DFT results

compound	space group	theory	remark	result
C₂H₁₀Ce₂F₁₀N₂	C2/c	r2SCAN+rVV10	-	C44 29.9 GPa; C55 17.6 GPa; C66 15.2 GPa; C15 13.9 GPa; C25 12.4 GPa; C35 -3.0 GPa
VN	I4₁md	DFT (r2SCAN)	-	C11 835 GPa; C12 139 GPa; C13 145 GPa; C33 699 GPa; C44 258 GPa; C66 299 GPa
Ti3O5	Cmc21	r2SCAN+U	-	C11 319 GPa; C12 141 GPa; C13 119 GPa; C22 272 GPa; C23 108 GPa; C33 290 GPa
Ti3N2S	P63/mmc	DFT (r2SCAN)	-	C11 407 GPa; C12 98.2 GPa; C13 150 GPa; C33 426 GPa; C44 180 GPa
CaNiTi₂O₆	C2/c	r2SCAN+U	-	C44 42.7 GPa; C55 58.4 GPa; C66 45.9 GPa; C15 22.6 GPa; C25 1.3 GPa; C35 -3.5 GPa
CsSbBrF₃	P1̄	DFT (r2SCAN)	-	C44 6.0 GPa; C55 8.0 GPa; C66 8.1 GPa; C14 1.0 GPa; C15 -2.8 GPa; C16 -0.1 GPa
Hf₉Ni₁₁	I4/m	DFT (r2SCAN)	elastically unstable	C11 216 GPa; C12 147 GPa; C13 125 GPa; C33 241 GPa; C44 30.0 GPa; C66 16.6 GPa
LiPdPaTe3	P21/m	r2SCAN+rVV10	-	C44 21.8 GPa; C55 16.2 GPa; C66 28.4 GPa; C15 -9.0 GPa; C25 -2.6 GPa; C35 -8.7 GPa
C9H7N3OS	P-1	r2SCAN+rVV10	-	C44 10.2 GPa; C55 7.2 GPa; C66 7.7 GPa; C14 0.2 GPa; C15 5.1 GPa; C16 6.2 GPa
La₂Rh₆Sb	C2/m	DFT (r2SCAN)	-	C46 -9.1 GPa
Sc₆Pd₅Bi	Immm	DFT (r2SCAN)	-	C11 159 GPa; C12 93.6 GPa; C13 78.3 GPa; C22 137 GPa; C23 82.8 GPa; C33 138 GPa
Ca₂SiSe₄	Pnma	r2SCAN+rVV10	-	C11 46.5 GPa; C12 32.1 GPa; C13 26.5 GPa; C22 60.8 GPa; C23 31.3 GPa; C33 80.9 GPa
WNi₆Pd	P4/mmm	DFT (r2SCAN)	-	C11 316 GPa; C12 188 GPa; C13 183 GPa; C33 313 GPa; C44 126 GPa; C66 138 GPa
SrNb₅Se₈	C2/m	DFT (r2SCAN)	-	C44 39.5 GPa; C55 49.5 GPa; C66 45.8 GPa; C15 4.9 GPa; C25 6.2 GPa; C35 17.2 GPa
TmNiC₂	Amm2	DFT (r2SCAN)	-	C11 237 GPa; C12 66.4 GPa; C13 82.2 GPa; C22 430 GPa; C23 181 GPa; C33 365 GPa
Pb₅ZrTi₄O₁₅	Cmm2	DFT (r2SCAN)	-	C11 260 GPa; C12 65.7 GPa; C13 73.8 GPa; C22 261 GPa; C23 73.8 GPa; C33 58.8 GPa
HfTeSe	P3m1	r2SCAN+rVV10	-	C11 101 GPa; C12 20.5 GPa; C13 8.8 GPa; C33 36.5 GPa; C44 11.5 GPa; C14 -3.4 GPa
CrV₂Te₄	Cm	DFT (r2SCAN)	-	C44 40.6 GPa; C55 32.4 GPa; C66 36.4 GPa; C15 -7.9 GPa; C25 7.1 GPa; C35 9.1 GPa
CsTbP₄O₁₂	P2₁	DFT (r2SCAN)	-	C44 37.1 GPa; C55 30.1 GPa; C66 34.2 GPa; C15 2.4 GPa; C25 11.8 GPa; C35 -2.8 GPa
La₃Mn₂Si₂N₃	I4/mmm	DFT (r2SCAN)	-	C11 167 GPa; C12 84.9 GPa; C13 66.2 GPa; C33 282 GPa; C44 78.9 GPa; C66 77.3 GPa
Tl3Mg2UTe6	C2/m	r2SCAN+rVV10	-	C46 8.7 GPa
Ba₄Au₃	C2/m	DFT (r2SCAN)	-	C46 1.3 GPa
BaLa₂In₆	P6/mmm	DFT (r2SCAN)	-	C11 102 GPa; C12 28.1 GPa; C13 35.5 GPa; C33 43.8 GPa; C44 39.7 GPa
C₂₄H₂₈Co₂	P1̄	r2SCAN+rVV10	-	C11 18.6 GPa; C12 5.9 GPa; C13 8.5 GPa; C22 24.1 GPa; C23 4.5 GPa; C33 18.5 GPa